First-principles data

The (110) surface of ordered Ta0.2Nb0.8Mn (P4/mmm, No. 123) (slab thickness = 8.6 Å) was studied in hybrid DFT (HSE06) (remark: doubtful: it includes the strain energy of another functional's geometry), where its surface energy equals 1.53 J/m². Within hybrid DFT (HSE06), the (100) surface of Cs2TeCl4Br2 (I4/mmm, No. 139) (slab thickness = 11.3 Å) is found to have an electron affinity of 3.52 eV. The (100) surface of intermetallic Mn5ZnGa2 (I4/mmm, No. 139) (slab thickness = 5.6 Å) was studied in DFT-PBEsol (remark: doubtful), where its mean distance to the nearest neighbour equals 2.489 Å, its distance between the film's outermost nuclei equals 4.195 Å and its shortest distance between two atoms equals 2.402 Å. Within hybrid DFT (HSE06), Al2NP (P3m1, No. 156) is found to have a theoretical widest gap near the Fermi level of 0.565 eV and a theoretical gap between filled and empty levels of 0.565 eV. Within PET-MAD-S 1.6 (machine-learned potential), the (100) surface of strontium cadmium antimonide (Sr2CdSb2) (Cmc21, No. 36) (slab thickness = 7.1 Å) is found to have a surface energy of 0.80 J/m². Within hybrid DFT (HSE06), Zn_Al (site 1 of 2) in ordered In0.4Al0.6N (C2, No. 5) (1 of 9 replaced) is found to have a theoretical widest gap near the Fermi level of 1.810 eV, a theoretical gap between filled and empty levels of 0.550 eV, a net spin moment of the cell of 1 μB and a largest spin moment on one atom of 0.282 μB. Within hybrid DFT (HSE06), N substituting for S (next to 4 Cd) in Cd5HgS6 (P2) (1 in 12) is found to have a theoretical widest gap near the Fermi level of 1.548 eV and a theoretical gap between filled and empty levels of 0.000 eV. A neutral Ge vacancy in CoAl6Ge2 (P31m) (27-atom cell) was studied in HISS, where its density of states within about 0.4 eV of the Fermi level equals 0.243 states/eV per atom. Within r²SCAN-L, intermetallic Sc2ZnGa (Fm-3m, No. 225) is found to have a density of states within about 0.4 eV of the Fermi level of 0.627 states/eV per atom. Within DFT (r2SCAN), BaSrGe4Sb4 (P2/m) is found to have a density of 5.626 g/cm³, a mean distance to the nearest neighbour of 2.911 Å, a lattice constant a of 7.467 Å, a lattice constant b of 4.325 Å, a lattice constant c of 9.488 Å and a β of the conventional cell of 105.1 °. V_Zr^{0} in a sheet of ordered Hf0.5Zr0.5STe (36-atom supercell) was studied in DFT (r2SCAN), where its work function equals 5.75 eV. A slab cut parallel to the (110) plane of intermetallic MnFeAl2 (around 8 angstroms thick, outermost aluminum swapped out for indium) was studied in DFT (r2SCAN), where its net magnetic moment equals 1.34 μB per atom. Within hybrid DFT (HSE06), V_S^{0} (site 3 of 4) in magnesium cadmium sulfide (MgCd5S6) (R3, No. 146) (24-atom supercell) is found to have a theoretical widest gap near the Fermi level of 2.392 eV and a theoretical gap between filled and empty levels of 2.392 eV. Within DFT (r2SCAN), Sr2AgSbO6 (I4/m, No. 87) is found to have a shear modulus (Hill average) of 24.51 GPa, a Young's modulus (Hill average) of 69.05 GPa, an elastic constant C11 of 215.0 GPa, an elastic constant C12 of 108.1 GPa, an elastic constant C13 of 81.30 GPa and an elastic constant C33 of 175.1 GPa. Within hybrid DFT (HSE06), Bi substituting for Sb in Hf2Sb (I4/mmm) (1 in 16) is found to have a density of states within about 0.4 eV of the Fermi level of 0.560 states/eV per atom. Within mBEEF, intermetallic Ca4IrCu (C2/c, No. 15) is found to have a density of states within about 0.4 eV of the Fermi level of 0.520 states/eV per atom.